Calculated properties

Ba3As14 (No. 14), Se_As center, at (0.39, 0.56, 0.82), Wyckoff 4e, for the growth condition that minimizes the defect's E_f by r²SCAN+rVV10 with HSE06 band edges → E_f(q = +1, EF = E_VBM) 0.61 eV, E_f(q = 0, EF = E_VBM) 1.61 eV, E_f(q = -1, EF = E_VBM) 2.93 eV
huntite-type NdGa3(BO3)4, Nd_Ga center by r²SCAN with HSE06 band edges → number of unpaired electrons outside 4f shells in charge state +1 1, number of unpaired electrons outside 4f shells in charge state 0 0.00, number of unpaired electrons outside 4f shells in charge state -1 1, number of unpaired electrons outside 4f shells in charge state -2 0.00
benitoite-type BaSi4O9, Al_Si center, 2c site (1/3, 2/3, 0) by r²SCAN with HSE06 band edges (remark: further charges may be stable) → PL band width W(300 K) for electron capture by the 0 state 0.81 eV
NbSe2 (No. 187), layer: kind 1 of 3 by r²SCAN+rVV10 → E_exf per unit area 23.7 meV/Å², E_exf 83 meV per atom, exfoliation energy E_exf referenced to a more stable stacking sequence 24.2 meV/Å², depth of the monolayer valence band maximum below the vacuum level 5.61 eV
Sr2Ti3O8 (No. 12), Li_Sr center, in the growth environment that most promotes this defect by r²SCAN with HSE06 band edges → E_form (EF at midgap) 0.49 eV
ScPSe3S (No. 2), Cr_Sc center by HSE06 hybrid DFT → ε(+/0) − Ev 0.09 eV, Ec − ε(+/0) 1.91 eV
BeZnSi2As4 (No. 82), V_Si center, Wyckoff site 2b, x = 0, y = 0, z = 0.5 by r²SCAN with HSE06 band edges (remark: further charges may be stable) → ε(2−/3−) − Ev 1.35 eV, Ec − ε(2−/3−) 0.41 eV
CaRu2O6(10-11) surface (No. 162), terminated by O over O and Ru, from the bulk band edges by r2SCAN meta-GGA → ionization energy 6.24 eV
BaAgTeF (No. 129), vanadium at the Ag position by r²SCAN+rVV10 with HSE06 band edges → number of unpaired spins in charge state +2 2, number of unpaired spins in charge state +1 3, number of unpaired spins in charge state 0 4, number of unpaired spins in charge state -1 5
3R-WSe2 (R3m), F on Se's site, site 3a at 0 0 0.25, in the growth that favours it most by r²SCAN+rVV10 with HSE06 band edges → E_form (EF at midgap) 1.92 eV
LiCaYBr6 (No. 163), Li_Ca center by r²SCAN+rVV10 with HSE06 band edges (remark: further charges may be stable) → number of unpaired spins in charge state 0 1, number of unpaired spins in charge state -1 0.00
alpha-quartz SiO2 (No. 154), F_i–B_Si pair by HSE06 hybrid DFT (remark: B_Si–F_i(-2) is lower with its parts further apart; B_Si–F_i can rearrange into a lower defect) → magnetic moment (q = -2) 0 μ_B
FeNi3(0001) surface (No. 194), terminated by FeNi3 over FeNi3 by r2SCAN meta-GGA → surface relaxation Δz of the outer Fe atoms (relative to the slab center, outward positive) -0.04 angstrom, surface relaxation Δz of the outer Ni atoms (relative to the slab center, outward positive) -0.03 angstrom
paramontroseite VO2(100) surface, terminated by O over V by r2SCAN meta-GGA → surface relaxation Δz of the outer O atoms (relative to the slab center, outward positive) -0.04 angstrom
Sr6Pd2Au(10-10) surface (No. 162), terminated by half a plane of Sr2Au over Sr2Pd by r2SCAN meta-GGA → work function φ 2.58 eV
SiAs (No. 12) by r²SCAN+rVV10 → E_exf per unit area 16.3 meV/Å², E_exf 53 meV per atom, depth of the monolayer valence band maximum below the vacuum level 5.73 eV, depth of the monolayer conduction band minimum below the vacuum level 3.70 eV